Computed values

Crystal, Space group, System, Theory, Remark, Result
WFePt2, "I4/mmm, no. 139", "(100)-oriented surface, 5.7 Å film", PBEsol, -, electron work function 5.14 eV
ScPdAu4, "C2/m, no. 12", "(010)-oriented surface, 8.6 Å film", HSE06, -, electron work function 4.80 eV
CrZn6, "I4/mmm, no. 139", -, PBEsol, -, a 5.245 Å; lattice constant c 7.425 Å
Ti2MoC2Si, "P3m1, no. 156", "neutral V_Si defect (12-fold site), 48-atom cell, from the pure elements", GAM, doubtful: it includes the strain energy of another functional's geometry, E_form 3.19 eV
NaFeO6I, "P312, no. 149", "(11-20)-oriented surface, 7.5 Å film", PBEsol+U, -, E_vac − E_CBM 6.69 eV
NbIr2, I41/amd, -, OFR2, -, atomic volume 15.1 Å^3/atom
Rh2NiGe, "Fm-3m, no. 225", "(110)-oriented surface, 8.3 Å film", HISS, "doubtful: the run may have ended in a false, metastable or unconverged electronic or spin state", magnetic moment per atom 0.44 μB/atom
ScRuGa3, Pm-3m, "Zn substituting for Ga (14-fold site), 1 in 18", PBEsol, -, electronic density of states near the Fermi level (within about 0.4 eV) 0.370 states/eV per atom
PdZn3, "Pm-3m, no. 221", "(111)-oriented surface, 4.4 Å film", LDA, doubtful: it includes the strain energy of another functional's geometry, E_surf 1.26 J/m²
FeNi4Zn3, "P4/mmm, no. 123", "Pt_Ni defect (next to 4 Ni and 8 Zn), 12.5% Pt", PBEsol+DMFT, -, largest long-lived d-shell local moment in the paramagnetic state 2.354 μB; maximum short-time (τ = 0) d-shell moment 2.650 μB
BaVN3, Cmcm, "(100) surface, 4.2 Å film", r2SCAN, "doubtful: the cells may differ in a second way, such as a distortion that only some of them made, so their differences needn't come from the stated change", electron work function 2.68 eV
MgY6Ru5, "Immm, no. 71", "(001)-oriented surface, 7.2 Å film", r2SCAN, -, electron work function 3.67 eV
AgCu2, "Fd-3m, no. 227", "neutral V_Cu defect, 24-atom cell", PBEsol, -, electronic density of states near the Fermi level (within about 0.4 eV) 0.318 states/eV per atom
CaRhIrSn2, "P4/nmm, no. 129", -, MACE-MPA-0 (machine-learned potential), -, lowest zone-center optical phonon frequency (negative if imaginary) 28.78 1/cm
AuAg4Zn4, "I4/mmm, no. 139", -, r2SCAN, doubtful: it includes the strain energy of another functional's geometry, enthalpy of formation -0.06 eV per atom
CsVS3, -, "(100) thin film, about 10 Å thick (on the ordered crystal's own axes)", HSE06, doubtful: this k-mesh is coarse for a metal, VBM depth below vacuum 4.62 eV